Within r2SCAN + T-matrix and Boltzmann transport, Si incorporated on the O sublattice in α-Al₂O₃ (R3̄c, no. 167) (1E20 defects/cm3 of charge +4, Si shifted off its lattice site (interstitial-like, adjacent vacancy), phonon scattering by carriers not included) (remark: this method missed its lab check on dopants that give free carriers; the defect's scattering is probably a little low) is found to have a lattice thermal conductivity perpendicular to the c axis at 300 K of 24.9 W/mK and a phonon thermal conductivity parallel to the c-axis at T = 300 K of 25.7 W/mK.

Within rev-vdW-DF2, OH adsorbed on Ni(111) is found to have a d(O_ads–Ni_surf), shortest of 1.96 Å and an oxygen–hydrogen bond length in the adsorbate of 0.97 Å.

H atom loss from gaseous InHFCl to form InFCl was studied in CCSD(T)//ωB97X-D3(BJ) (remark: not checked against measurements), where its bond dissociation energy at 0 K equals 2.91 eV.

Within transition-state theory on ωB97M-V//r2SCAN+rVV10, the reaction O-H* + MoOF4 → O-MoOF3* + HF at a full inhibitor layer of (dimethylamino)trimethylsilane (bound by SiMe3(NMe2) + H* → SiC3H9* + C2H7N; 2.8 per nm²), less one molecule per cell, on a-SiO₂ with a surface OH coverage of 4.1 per nm² (1.45 nm² periodic slab, gas held at 10 Pa) (remark: not checked against measurements; one patch of a glass that a learned potential made; the slab has a lower form; with estimated vibrations) is found to have a log10(net TOF / s⁻¹) at 250 °C, without competing reactions of -2.4, a log10(net TOF / s⁻¹) at 400 °C, without competing reactions of -1.8 and a log10(net TOF / s⁻¹) at 550 °C, without competing reactions of -1.5.

Within harmonic transition-state theory on rev-vdW-DF2, the reaction CH3C(CH3)NCH* → CH3C(CH2)NCH* + H* on Si-terminated CoSi2(111) (remark: this method missed its lab check on barriers) is found to have a log10 kf(200 °C) in s⁻¹ of 3.7, a log10 kf(300 °C) in s⁻¹ of 5.2, a log10 kf(400 °C) in s⁻¹ of 6.3 and a log10 of the reverse rate constant in s⁻¹ at 300 °C, per site at unit coverages of 7.7.

a 4-layer stack of InSe in AbbA BaaB AccA CaaC stacking (sites labeled bottom to top, uppercase for anions and lowercase for cations) was studied in rev-vdW-DF2 with spin-orbit coupling (remark: not checked against measurements), where its contribution of layer 1 from the bottom to the conduction band minimum equals 22 %, its contribution of layer 2 from the bottom to the conduction band minimum equals 26 %, its contribution of layer 3 from the bottom to the conduction band minimum equals 28 % and its contribution of layer 4 from the bottom to the conduction band minimum equals 24 %.

Within CCSD(T)//ωB97X-D3(BJ), the gas-phase activation of SiH₄ by Ru(tmm)(CO)₂ leading to the oxidative addition product RuH(SiH₃)(tmm)(CO)₂ (tmm: trimethylenemethane) (remark: the same calculation in ωB97M-V missed its lab check on transition metals' reaction enthalpies; a species has a lower, rearranged form; the bond is only partly broken in the product) is found to have a ΔHr(T = 298 K) of -107.5 kJ mol⁻¹.

Within DFT-r2SCAN, an In atom (bonded to 6 O; 2.74 Å from the defect) at interstitial H (charge -1; as H on metal; nearest metals Zn at 1.8 Å, Ga at 1.8 Å, In at 2.1 Å, In at 2.7 Å and Zn at 3.1 Å) in amorphous-phase InGaZnO₄ (remark: such values missed their lab check, which had only other elements; a learned potential made the glass; usually not the lowest form at this charge; the sign means little, as η is near 1) is found to have an indium-115 quadrupolar coupling C_Q of -67 MHz and a ηQ of 0.94.

Randomly placed interstitial N atoms in Ru (P63/mmc) (6.2 per 100 lattice sites) was studied in r2SCAN on PBEsol geometries, where its approximate Ru share of the projected DOS at the Fermi level equals 99 % and its approximate N share of the projected DOS at the Fermi level equals 1 %.

A pair made of C incorporated on the Si sublattice and O incorporated on the N sublattice in β-Si₃N₄ (charge -2, spin 1/2, on the N site with 3 Si at a mean 1.74 Å, about C1 symmetry, nucleus: O with 2 Si at 1.59 to 1.64 Å, part of the defect, 2.4 Å from the atom with the most spin) was studied in DFT-HSE06, where its net p-electron spin within the atom's projector augmented-wave sphere equals 0.017 electrons.

The reaction O-H* + Hf(MeCp)2Me(OMe) → O-Hf(MeCp)2(OMe)* + CH4 (Hf(MeCp)2Me(OMe) = methoxo(methyl)bis(methylcyclopentadienyl)hafnium) at a full inhibitor layer of butylphosphonic acid (bound by BuPO3H2 + OH* → PC4H10O3* + H2O; 3.3 per nm²) on amorphous HfO2 with 6.7 OH per nm² (1.19 nm² cell) was studied in ωB97M-V//r2SCAN+rVV10 (remark: not checked against measurements; a spectator ligand has slipped on or left its metal; one patch of a glass that a learned potential made), where its energy change of reaction from isolated reactants to adsorbed products equals -0.02 eV.

Within DFT-r2SCAN, wurtzite Al0.75Sc0.25N with Hf on 2.08% of the cation sites and C on 2.08% of the anion sites (stress-free, one quasi-random Al35Sc12HfCN47 cell) (remark: the same calculation in r2SCAN+rVV10 missed its lab check) is found to have a piezoelectric coupling coefficient kt^2 of 16.9 %.

detachment of NO from surface-bound Mo(NO), with both NO and Mo staying adsorbed, on Mo(110) was studied in rev-vdW-DF2 (remark: this method missed its lab check; a ligand is bound by another atom than usual), where its ETS − EIS, with the adsorbed reactant as initial state equals 0.55 eV.

Within LAK, Cu2 P2 Zr1 (P3̄m1, no. 164) (at the r2SCAN equilibrium geometry) is found to have a resistivity–mean free path product for transport along a, constant-λ approximation of 55.9 ×10⁻¹⁶ Ω m², a (ρ₀λ)_c, constant mean free path of 33.8 ×10⁻¹⁶ Ω m² and a resistivity scaling figure of merit ρλ (constant-λ approximation, from orientation-averaged σ) of 45.9 ×10⁻¹⁶ Ω m².

Co at the Cu(111)/bcc Ta(110) coincidence interface (solute coverage 1 atom per 0.78 nm², 14:10 coincidence cell, 10.2° rotation, Ta strained 3.1% and -2.7%) was studied in DFT-r2SCAN (remark: not checked against measurements; an idealized interface, with no sites tried inside the Ta), where its E_seg at the most favorable segregation site, relative to a substitutional site in bulk Cu (negative if bound) equals -0.27 eV.

Within transition-state theory on optB88-vdW//r2SCAN+rVV10, tetrakis(dimethylamido)hafnium adsorbed on a full inhibitor layer of ethanol (bound by EtOH → C2H5O* + ½ H2; 4.7 per nm²), less one molecule per cell, on bare Cu(111) (1.48 nm² cell, gas at 10 Pa) (remark: not checked against measurements; the inhibitors move aside, over an unknown barrier; with estimated vibrations) is found to have a log10 of the equilibrium fractional coverage by the intact molecule at 250 °C, ignoring reactions of -9.7.